Simulation summary

With hybrid DFT (HSE06), we obtain for the (100) tetragonal GdMn2Si2 surface [I4/mmm] (3.9 Å film) (remark: doubtful: it includes the strain energy of another functional's geometry) a surface energy of 1.56 J/m².
With DFT-PBEsol, we obtain for the (11-20) hexagonal ordered V2In0.5Ga0.5C surface [P-6m2] (4.4 Å film) (remark: doubtful) a density of states within about 0.2 eV of the Fermi level of 0.481 states/eV per atom.
Calculations on the (100) monoclinic IrPt2B2 surface [C2/m] (12.1 Å film) with vdW-DF (remark: doubtful: it includes the strain energy of another functional's geometry) yield a surface energy of 1.63 J/m².
With PET-OMat-S (machine-learned potential), we obtain for Au3Ag4 [C2/m] a lowest optical phonon at the zone centre (negative if imaginary) of 20.36 cm⁻¹.
With r2SCAN+D3(BJ)-ATM, we obtain for monoclinic La3PtCu [C2/m] a volume of 27.7 Å³ per atom.
With DFT (r2SCAN), we obtain for triclinic CsVSSe2 [P-1] a lattice constant a of 6.078 Å, a lattice constant b of 7.522 Å, a lattice constant c of 7.994 Å, a density of 4.134 g/cm³, a mean distance to the nearest neighbour of 2.537 Å and a shortest distance between two atoms of 2.213 Å.
With hybrid DFT (HSE06), we obtain for Mg2In5Bi [Pbam] a density of states within about 0.4 eV of the Fermi level of 0.390 states/eV per atom.
Calculations on the (110) surface of YSc2In2N5 [I4/mmm] (4.6 Å film) with hybrid DFT (HSE06) yield an ionization potential of 4.21 eV.
Calculations on orthorhombic HfZr2Rh3 [Immm] with SCAN+rVV10 yield a density of states within about 0.2 eV of the Fermi level of 0.423 states/eV per atom.
Calculations on monoclinic PtNiCu2Al6 [Cm] with DFT (r2SCAN) yield a density of states within about 0.2 eV of the Fermi level of 0.185 states/eV per atom.
Calculations on the (010) orthorhombic Ba2Cu3O5 surface [Immm] (3.9 Å film) with r2SCAN+rVV10 yield a work function of 2.93 eV.
Calculations on Nb_Zn in stannite Cu2ZnSiTe4 [I-42m] (1 in 4) with r2SCAN+D3(BJ)-ATM (remark: doubtful: the moment doesn't fit the electron count, so bands are partly filled on this k-mesh) yield a net spin moment of the cell of 1.148 μB and a largest spin moment on one atom of 0.941 μB.
Calculations on tetragonal AuGa5Te8 [P-42m] with hybrid DFT (HSE06) yield a formation energy of -0.39 eV per atom.
Calculations on neutral Al_Ag (next to 4 Ag and 6 Al) in monoclinic YAg5Al7 [C2] (26-atom cell, from the pure elements) with OFR2 (remark: doubtful: it includes the strain energy of another functional's geometry) yield a formation energy of 0.35 eV.
With SevenNet-0 (machine-learned potential), we obtain for Nb_Pt in rhombohedral Sn3PtS7Te [R3m] (1 in 4) a substitution energy of -2.37 eV.
Calculations on the (100) tetragonal Sn2HgS3 surface [I4/mmm] (5.9 Å film) with MVS yield a work function of 4.47 eV.
Calculations on monoclinic Nb4Co3RuAl2 [C2] with DFT (r2SCAN) (remark: doubtful: the cell and its end members may not have kept one structure) yield an energy of mixing from Nb2Co2Al and Nb2Ru2Al in the Immm structure of -0.433 meV/atom.
With DFT-PBEsol, we obtain for a (110) film of Hf2Au3Cu (about 7 Å thick) a density of states within about 0.2 eV of the Fermi level of 0.514 states/eV per atom.
Calculations on monoclinic AgSi2P3 [Cm] with SevenNet-l3i5 (machine-learned potential) yield a bulk modulus of 70 GPa.
Calculations on a (001) slab of Zr3NbBi (about 11 Å thick (on the ordered crystal's own axes), with Sn for the outermost Bi) with DFT-PBEsol yield a calculated band gap of 0.00 eV.
Calculations on C substituting for O in Ca6In2O [Fm-3m] (1 in 4) with DFT (r2SCAN) (remark: doubtful) yield a density of states within about 0.4 eV of the Fermi level of 0.727 states/eV per atom.
Calculations on orthorhombic InGaAlP3 [Cmc2_1] with HISS (remark: doubtful) yield a mean electron effective mass of 0.33 electron masses.
With vdW-DF-C09, we obtain for the (10-10) hexagonal Hf2ZrMo3N6 surface [P-62m] (13.2 Å film) a density of states within about 0.2 eV of the Fermi level of 0.396 states/eV per atom.
With HSE12, we obtain for the (10-10) surface of RhCu5 [R32] (6.4 Å film) a density of states within about 0.2 eV of the Fermi level of 0.319 states/eV per atom.